First-principles data

## orthorhombic Ti₂N₂S in Cmc2₁, +1% uniaxial strain along [001]
DFT (PBEsol) results
remark: without LO-TO splitting
maximum zone-center phonon frequency (no LO-TO splitting): 775 cm⁻¹